formula & space group & method & max. long-lived d moment (PM state) [Bohr magnetons] & max. instantaneous d moment [Bohr magnetons] & effective mass enhancement \\
\hline
MgTaNi2 & P4/mmm, tetragonal & PBEsol+DMFT & 0.067 & 1.014 & 1.161 \\